First-principles data

LDA (VWN) predicts that I in I4/mmm (remark: doubtful) has a mean Fermi velocity of 12.13 10⁵ m/s.
r2SCAN gives KRb5Cu2Br4 in C2/m a bulk modulus of 12 GPa.
LAK gives trigonal Cs$_2$NaVI$_6$ in P-3m1, #164 a density of states within about 0.2 eV of the Fermi level of 0.531 states/eV per atom, a spin polarisation near the Fermi level of 99.93 % and a largest spin moment on one atom of 2.034 μB.
r2SCAN predicts that Sr2PtAuZn12 in I4/mmm has a volume of 19 Å³ per atom.